Simulation summary

Formula, Space group, Method, Result
FeB-type TiB, -, r²SCAN, interband ε2 (3 eV) 15; interband ε2 (5 eV) 11
Cu5Pd6Si, "Cmmm, No. 65", r²SCAN, interband ε2 (3 eV) 10; interband ε2 (5 eV) 5.2
Al5Au6Mg, "Cmmm, No. 65", r²SCAN, interband ε2 (0.5 eV) 74; interband ε2 (0.75 eV) 55; interband ε2 (1 eV) 56; interband ε2 (1.25 eV) 47; interband ε2 (1.5 eV) 39; interband ε2 (2 eV) 20
SnNbHf, "I4mm, No. 107", r²SCAN, interband ε2 (0.5 eV) 35; interband ε2 (0.75 eV) 32; interband ε2 (1 eV) 33; interband ε2 (1.25 eV) 35; interband ε2 (1.5 eV) 28; interband ε2 (2 eV) 23
ZnHf2N, "P6_3/mmc, No. 194", r²SCAN, interband ε2 (3 eV) 13; interband ε2 (5 eV) 4.7
CrK2I4, "I4/mmm, No. 139", r2SCAN+U+rVV10, interband ε2 (0.5 eV) 3.4; interband ε2 (0.75 eV) 1.9; interband ε2 (1 eV) 0.52; interband ε2 (1.25 eV) 0.21; interband ε2 (1.5 eV) 0.09; interband ε2 (2 eV) 0.34
FeMn3Ta4, "Pmmm, No. 47", r²SCAN, interband ε2 (3 eV) 28; interband ε2 (5 eV) 16
Sn2Mg2Ba, "P4/nmm, No. 129", r²SCAN, interband ε2 (0.5 eV) 16; interband ε2 (0.75 eV) 7.1; interband ε2 (1 eV) 5.6; interband ε2 (1.25 eV) 6.7; interband ε2 (1.5 eV) 9.5; interband ε2 (2 eV) 15
AuPtPd, "C2/m, No. 12", r²SCAN, interband ε2 (0.5 eV) 110; interband ε2 (0.75 eV) 111; interband ε2 (1 eV) 64; interband ε2 (1.25 eV) 44; interband ε2 (1.5 eV) 30; interband ε2 (2 eV) 18
YRh4ZnGa2, P4/mmm, r²SCAN, interband ε2 (3 eV) 17; interband ε2 (5 eV) 7.7
Sr2P3, "Pnna, No. 52", r²SCAN, interband ε2 (0.5 eV) 18; interband ε2 (0.75 eV) 7.0; interband ε2 (1 eV) 3.4; interband ε2 (1.25 eV) 2.5; interband ε2 (1.5 eV) 3.3; interband ε2 (2 eV) 6.8
Zn8CaLi3, "P3m1, No. 156", r²SCAN, interband ε2 (3 eV) 8.3; interband ε2 (5 eV) 3.1
Al2Ni6B, "Fm-3m, No. 225", r²SCAN, interband ε2 (0.5 eV) 20; interband ε2 (0.75 eV) 49; interband ε2 (1 eV) 66; interband ε2 (1.25 eV) 50; interband ε2 (1.5 eV) 27; interband ε2 (2 eV) 16
WV2, "P-3m1, No. 164", r²SCAN, interband ε2 (0.5 eV) 96; interband ε2 (0.75 eV) 46; interband ε2 (1 eV) 28; interband ε2 (1.25 eV) 23; interband ε2 (1.5 eV) 23; interband ε2 (2 eV) 24
antiperovskite SnNd3N, "Pm-3m, No. 221", r2SCAN+rVV10, interband ε2 (3 eV) 13; interband ε2 (5 eV) 9.8
La3Si4, "Immm, No. 71", r²SCAN, interband ε2 (0.5 eV) 38; interband ε2 (0.75 eV) 27; interband ε2 (1 eV) 30; interband ε2 (1.25 eV) 29; interband ε2 (1.5 eV) 23; interband ε2 (2 eV) 16
SnRhTi2, "P4/mmm, No. 123", r²SCAN, interband ε2 (3 eV) 15; interband ε2 (5 eV) 11
Sc3RhInGa2Ge2, Amm2, r²SCAN, interband ε2 (0.5 eV) 24; interband ε2 (0.75 eV) 8.8; interband ε2 (1 eV) 18; interband ε2 (1.25 eV) 20; interband ε2 (1.5 eV) 22; interband ε2 (2 eV) 20
Ni12BaB6, "R-3m, No. 166", r²SCAN, interband ε2 (0.5 eV) 79; interband ε2 (0.75 eV) 53; interband ε2 (1 eV) 43; interband ε2 (1.25 eV) 28; interband ε2 (1.5 eV) 25; interband ε2 (2 eV) 16
Au6AgPd, "Amm2, No. 38", r²SCAN, interband ε2 (0.5 eV) 44; interband ε2 (0.75 eV) 13; interband ε2 (1 eV) 8.2; interband ε2 (1.25 eV) 9.3; interband ε2 (1.5 eV) 11; interband ε2 (2 eV) 9.3
Al3CaSi, "I4mm, No. 107", r²SCAN, interband ε2 (0.5 eV) 29; interband ε2 (0.75 eV) 19; interband ε2 (1 eV) 18; interband ε2 (1.25 eV) 21; interband ε2 (1.5 eV) 20; interband ε2 (2 eV) 26
Mg2InAl, I4/mmm, r²SCAN, interband ε2 (0.5 eV) 8.2; interband ε2 (0.75 eV) 8.7; interband ε2 (1 eV) 8.0; interband ε2 (1.25 eV) 17; interband ε2 (1.5 eV) 40; interband ε2 (2 eV) 32
AlAgZr2, "I4/mmm, No. 139", r²SCAN, interband ε2 (3 eV) 13; interband ε2 (5 eV) 8.0
LaZr, Pbcm, r²SCAN, interband ε2 (3 eV) 13; interband ε2 (5 eV) 4.9